Crystal & System & Method & Remark & Result \\
\hline
AlMe3 adsorbed on 4H-SiC(0001), with one OH on each top Si atom & adsorbed without dissociation, 1.02/nm² & ωB97M-V//r²SCAN+rVV10 & not checked against measurements; an idealized termination & adsorption energy (against half a free Al2Me6 molecule) -0.33 eV \\
CH2NH adsorbed on Mo(321) & - & detailed balance with unit sticking on RPBE//rev-vdW-DF2 & the same calculation in rev-vdW-DF2 missed its lab check on binding energies & log10 of the desorption rate constant in s⁻¹ (200 °C) -1.9; log10 of the desorption rate constant in s⁻¹ (300 °C) 1.5; log10 of the desorption rate constant in s⁻¹ (400 °C) 3.8 \\